Within rev-vdW-DF2, SiH3 adlayer on the Cu(111) surface (0.9 nm² of surface per periodic cell) is found to have a WF at 7.8 per nm² of 4.80 eV and a q_Bader per adsorbate (average, 7.8 nm⁻²) of 0.02 e.
A free-standing 0.77 nm diameter [111] nanowire of Au (Fm-3m) (19 atoms per repeat) was studied in DFT-r2SCAN (remark: this method missed its lab check on elements' work functions; partly reconstructed from the ideal cut), where its work function equals 5.02 eV.
Within r2SCAN+rVV10, pseudomorphic Ni on V(110) (3 monolayers) (remark: the slab's magnetism may be an artefact) is found to have a work function Φ of 4.65 eV, a minimum first-layer–substrate V distance of 2.43 Å, a mean Bader charge per first-layer atom of -0.40 e, a surface-layer spin moment per atom, magnitude, from Hirshfeld analysis of 0.87 Bohr magnetons and a first moment of the top layer's d-projected DOS relative to EF of -1.57 eV.
An unsupported nanowire of diameter 0.79 nm with its axis along [100], made of Al3Ti (I4/mmm, no. 139) (D022 structure, 12 atoms per repeat, as Al9Ti3) was studied in PBEsol on rescaled r2SCAN geometries (remark: this method missed its lab check on elements' work functions), where its work function equals 3.84 eV.
CH3O/RhAl(110), Al/Rh-terminated surface (1.01 nm² of surface per periodic cell) was studied in rev-vdW-DF2, where its WF at 1.0 per nm² equals 4.43 eV, its q_Bader per adsorbate (average, 1.0 nm⁻²) equals -0.84 e, its WF at 2.0 per nm² equals 3.93 eV, its q_Bader per adsorbate (average, 2.0 nm⁻²) equals -0.84 e, its WF at 4.0 per nm² equals 3.14 eV and its q_Bader per adsorbate (average, 4.0 nm⁻²) equals -0.85 e.
Within r2SCAN+rVV10, a coherent epitaxial Co film on Re(0001) (2 atomic layers thick) is found to have a work function Φ of 4.22 eV, a minimum first-layer–substrate Re distance of 2.60 Å, a mean Bader charge per first-layer atom of 0.02 e, a surface-layer spin moment per atom, magnitude, from Hirshfeld analysis of 2.00 Bohr magnetons and a first moment of the top layer's d-projected DOS relative to EF of -1.87 eV.
initially bare NiAl(110), after adsorbing 17.3 S per nm² (0.92 nm² cell) was studied in r2SCAN+rVV10 (remark: a rebuilt layer, which a real surface needn't reach; r2SCAN+rVV10's magnetism here may be an artefact; this method missed its lab check on level shifts), where its work function equals 5.59 eV and its change in surface work function compared with the surface before modification equals 0.72 eV.
A full inhibitor layer of (dimethylamino)dimethyl(octyl)silane (bound by SiMe2(nOct)(NMe2) → SiC12H28N* + ½ H2) on bare molybdenum(110) (1.54 nm² supercell, coverage of 2.6 molecules/nm²) was studied in r2SCAN+rVV10, where its work function equals 2.56 eV.
CHC adlayer on the Ru(10-11) surface (0.93 nm² of surface per periodic cell) was studied in rev-vdW-DF2, where its WF at 1.1 per nm² equals 4.97 eV, its q_Bader per adsorbate (average, 1.1 nm⁻²) equals -0.78 e, its WF at 2.2 per nm² equals 4.79 eV, its q_Bader per adsorbate (average, 2.2 nm⁻²) equals -0.74 e, its WF at 3.2 per nm² equals 4.58 eV and its q_Bader per adsorbate (average, 3.2 nm⁻²) equals -0.75 e.
CH3O/Al3Sc(111), Al/Sc-terminated surface (1.16 nm² of surface per periodic cell) was studied in rev-vdW-DF2, where its WF at 6.9 per nm² equals 2.38 eV, its q_Bader per adsorbate (average, 6.9 nm⁻²) equals -0.92 e, its WF at 8.6 per nm² equals 2.27 eV, its q_Bader per adsorbate (average, 8.6 nm⁻²) equals -0.90 e, its WF at 10.3 per nm² equals 2.06 eV and its q_Bader per adsorbate (average, 10.3 nm⁻²) equals -0.89 e.
Within rev-vdW-DF2, CH3O/CoSi(100), Co/Si-terminated surface (1.17 nm² of surface per periodic cell) (remark: the surface itself rearranges) is found to have a WF at 6.8 per nm² of 3.41 eV and a q_Bader per adsorbate (average, 6.8 nm⁻²) of -0.78 e.
Within RPBE//r2SCAN+rVV10, Cl/Al(111) with 4.8 Cl atoms nm⁻² adsorbed on the originally clean surface (simulation cell with a 0.83 nm² cross-section parallel to the surface) (remark: a rebuilt layer, which a real surface needn't reach; r2SCAN+rVV10 missed its lab check on level shifts) is found to have a work function of 5.05 eV and a change in surface work function compared with the surface before modification of 1.03 eV.
An unsupported 1.13-nm-thick nanosheet with (111) faces, made of PtAl (P213, no. 198) (asymmetric slab of 16 atomic layers, Pt-terminated top surface cut 0.87 Å above the next Al layer) was studied in RPBE on rescaled r2SCAN geometries (remark: this method missed its lab check on elements' work functions), where its average work function of the top and bottom surfaces equals 4.57 eV.
An unsupported nanowire of diameter 1.09 nm with its axis along [110], made of Ta (Im-3m, no. 229) (24 atoms in one repeat length) was studied in DFT-r2SCAN (remark: this method missed its lab check on elements' work functions; magnetic here, unlike the bulk, perhaps spuriously), where its work function equals 3.70 eV.
An unsupported nanowire of diameter 0.95 nm with its axis along [110], made of CuAl2 (I4/mcm, no. 140) (42 atoms/cell, cell formula Al28Cu14) was studied in PBEsol on rescaled r2SCAN geometries (remark: this method missed its lab check on elements' work functions), where its work function equals 4.24 eV.
Within r2SCAN on rescaled PBEsol geometries, an unsupported 0.41-nm-thick nanosheet with (111) faces, made of CoAl (Pm-3m, no. 221) (5-layer slab, Al-terminated on both sides) (remark: this method missed its lab check on elements' work functions) is found to have a work function of 4.68 eV.
Within rev-vdW-DF2, the Mo/Si-terminated tetragonal MoSi2(110) surface with an adsorbed NH3 layer (1.25 nm² of surface per periodic cell) is found to have a WF at 0.8 per nm² of 3.81 eV, a q_Bader per adsorbate (average, 0.8 nm⁻²) of 0.08 e, a WF at 3.2 per nm² of 2.57 eV and a q_Bader per adsorbate (average, 3.2 nm⁻²) of 0.02 e.
Within rev-vdW-DF2, a layer of Br adatoms on the Si-terminated HfSi(210) surface (b < c < a setting) (1.07 nm² of surface per periodic cell) is found to have a WF at 3.7 per nm² of 5.79 eV, a q_Bader per adsorbate (average, 3.7 nm⁻²) of -0.53 e, a WF at 5.6 per nm² of 5.61 eV, a q_Bader per adsorbate (average, 5.6 nm⁻²) of -0.53 e, a WF at 6.5 per nm² of 5.48 eV and a q_Bader per adsorbate (average, 6.5 nm⁻²) of -0.53 e.
Within rev-vdW-DF2, Al(CH3) adlayer on the Co(0001) surface (0.85 nm² of surface per periodic cell) is found to have a WF at 9.4 per nm² of 4.37 eV, a q_Bader per adsorbate (average, 9.4 nm⁻²) of 1.04 e, a WF at 10.6 per nm² of 4.46 eV and a q_Bader per adsorbate (average, 10.6 nm⁻²) of 0.99 e.
Within rev-vdW-DF2, H adatom layer on the Si-terminated (112) face of tetragonal-phase WSi2 (1.24 nm² of surface per periodic cell) (remark: lies above a mixture of thinner and denser layers in rev-vdW-DF2) is found to have a WF at 14.5 per nm² of 4.50 eV and a q_Bader per adsorbate (average, 14.5 nm⁻²) of -0.50 e.
a rearranged form of bare C54-TiSi2(001), after adsorbing 3.8 H per nm² (1.57 nm² cell) was studied in RPBE//r2SCAN+rVV10, where its work function equals 4.11 eV and its change in surface work function compared with the surface before modification equals -0.19 eV.
V single atom on defective free-standing graphene with one C vacancy (as-landed position, N_sheet = 71 with PBC) was studied in r2SCAN+rVV10, where its φ on the metal-atom side equals 3.66 eV.
NiSi(111) (Ni/Si-terminated) with an acac adlayer (1.16 nm² cell, acac: acetylacetonate) was studied in rev-vdW-DF2 (remark: lies above a mixture of thinner and denser layers in rev-vdW-DF2), where its WF at 3.5 per nm² equals 3.08 eV and its q_Bader per adsorbate (average, 3.5 nm⁻²) equals -1.55 e.
Within rev-vdW-DF2, NH3/TiN(100), N/Ti-terminated surface (1.07 nm² of surface per periodic cell) is found to have a WF at 7.5 per nm² of 2.44 eV, a q_Bader per adsorbate (average, 7.5 nm⁻²) of -0.12 e, a WF at 11.2 per nm² of 2.27 eV and a q_Bader per adsorbate (average, 11.2 nm⁻²) of -0.06 e.
Within rev-vdW-DF2, an adlayer of Me-amd on Si-terminated CoSi2(111) (1.49 nm² cell, Me-amd: N,N'-dimethylacetamidinate) (remark: at best metastable in rev-vdW-DF2; a forced packing, past saturation) is found to have a WF at 4.7 per nm² of 2.90 eV and a q_Bader per adsorbate (average, 4.7 nm⁻²) of -0.78 e.
Within r2SCAN+rVV10, Rh single atom on freestanding graphene with a V6 hole (one C6 ring removed) edged by 6 substitutional O atoms (as-landed position, N_sheet = 66 with PBC) is found to have a φ on the metal-atom side of 3.90 eV.
An unsupported 1.18-nm-thick nanosheet with (100) faces, made of Pt (Fm-3m, no. 225) (6-atomic-layer-thick film) was studied in DFT-PBEsol (remark: this method missed its lab check on elements' work functions), where its work function equals 5.80 eV.
Within r2SCAN+rVV10, a coherent epitaxial Ni film on Ag(111) (3 atomic layers thick) is found to have a work function Φ of 4.17 eV, a minimum first-layer–substrate Ag distance of 2.68 Å, a mean Bader charge per first-layer atom of 0.07 e, a surface-layer spin moment per atom, magnitude, from Hirshfeld analysis of 1.02 Bohr magnetons and a first moment of the top layer's d-projected DOS relative to EF of -1.77 eV.
Within rev-vdW-DF2, SiH adlayer on the W(110) surface (1.14 nm² of surface per periodic cell) is found to have a WF at 14.1 per nm² of 3.97 eV and a q_Bader per adsorbate (average, 14.1 nm⁻²) of -0.12 e.
Within DFT-r2SCAN, a free-standing 2.41 nm thick (0001) film of WC (P-6m2) (17 atomic layers, both faces W-terminated) (remark: this method missed its lab check on elements' work functions) is found to have a work function of 5.13 eV.
a coherent epitaxial Zn film on Rh(111) (3 atomic layers thick) was studied in r2SCAN+rVV10 (remark: the slab's magnetism may be an artefact), where its work function Φ equals 4.40 eV, its minimum first-layer–substrate Rh distance equals 2.60 Å, its mean Bader charge per first-layer atom equals 0.18 e and its surface-layer spin moment per atom, magnitude, from Hirshfeld analysis equals 0.00 Bohr magnetons.
Within DFT-r2SCAN, an unsupported 1.88-nm-thick nanosheet with (110) faces, made of Nb (Im-3m, no. 229) (8-atomic-layer-thick film) (remark: this method missed its lab check on elements' work functions) is found to have a work function of 4.58 eV.